r²SCAN molecular dynamics predicts that the recoil ejection of MoF from the surface of clean Mo(100) + 2.5 F/nm² (outward-normal kick to the whole MoF group incl. shared ligands, 9 Mo-Mo and 1 F-Mo bonds to the surface, Mo 1.67 Å below the highest atom, 0.79 nm² cell, 0 K, single trajectory at 7.908 eV recoil) has a greatest force pulling the MoF back of 3.95 eV/Å, a rise of the MoF at the greatest force of 0.63 Å, an angle of its flight from the normal (as the MoF comes clear) of 36 degrees, a kinetic energy of its lateral motion (as the MoF comes clear) of 0.21 eV, a kinetic energy of its rotation and vibration (as the MoF comes clear) of 0.20 eV and a kinetic energy of the slab (as the MoF comes clear) of 0.37 eV.

r²SCAN+rVV10//rev-vdW-DF2 gives H atom adsorbed on Ru(10-15) at a NH precoverage of 8.9 nm⁻² (1.35 nm² surface supercell) (remark: the same calculation in rev-vdW-DF2 missed its lab check on clean surfaces) a formation energy (against H2(g)) of -0.58 eV and a change in adsorption energy from the clean surface (positive if weaker) of 0.17 eV.

B3LYP-D4/C-PCM gives the aqueous reaction of water with the SiGe model cluster GeH2(SiH3)-SiH3 that breaks the Ge–Si bond (direct mechanism in pure water, no adduct, 6 extra explicit H2O) (remark: this method missed its lab check; rough, as its top isn't a saddle; ωB97M-V's barriers for Ge and SiGe are far above those from measured etch rates) a Gibbs energy rise at 25 °C (between the two points that set ωB97M-V's barrier) of 194.9 kJ/mol.

DFT-r2SCAN predicts that the point defect Be_Nb in NbB2 [P6/mmm, No. 191] has a Bader charge of Be of 1.68 e, a magnetic moment of Be of 0 μB, a relaxation volume of -3.0 Å³, a shortest Be-B distance of 2.05 Å and a shortest Be-Nb distance of 2.50 Å.

r²SCAN+rVV10 predicts that a gain peak (mostly the antisymmetric C-H stretch of CH3 bonded to O) in the infrared difference spectrum (after less before, reacting groups only, field normal to the surface, 20 cm-1 line width) of the step O-H* + SiPh(OMe)3 → O-SiPh(OMe)2* + MeOH on hydroxyl-terminated α-Al2O3(0001) (15.3 μ-OH/nm²) (1.4 nm² supercell) (remark: such values missed their lab check in r2SCAN+rVV10; the product may have lower forms) has a harmonic wavenumber of 3079 cm-1.

r²SCAN+rVV10 predicts that initially clean amorphous InGaZnO4 after adsorption of 3.4 HF/nm² (surface unit cell of 1.16 nm²) (remark: a rebuilt layer, which a real surface needn't reach; one patch of a glass that a learned potential made) has a shift of the vacuum level from the unmodified surface (against the potential deep in the slab) of -0.14 eV.

DFT-PBEsol gives the band of the antisymmetric N-H stretch of weakly hydrogen-bonded NH2 bonded to Hf and Si (one mode per cell) at the reacting site before the step N-Hf(NH2)(NMe2)2* + NH3 → N-Hf(NH2)2(NMe2)* + HNMe2 (earlier: Hf(NMe2)4 binds at N-H and loses NMe2 as HNMe2, then NH3 replaces the grafted group's NMe2 with NH2, releasing HNMe2) on β-Si3N4(0001) covered with NH2 (6.0 nm⁻²) and NH (6.0 nm⁻²) (1.5 nm² supercell) a mean length of the stretching bonds of 1.026 Å.

DD-r²SCAN + one-dimensional multiphonon theory with HSE06 coupling predicts that Cr on B's site in BN [F-43m] (net spin 3 μB at charge 0 and 4 μB at charge -1) (remark: the carrier changes its orbital on the way; from an extrapolated curve; such values missed their lab check badly, and real capture can be far faster) has a direct multiphonon capture cross-section at 300 K (electron capture at charge 0) of 1.3e-18 cm².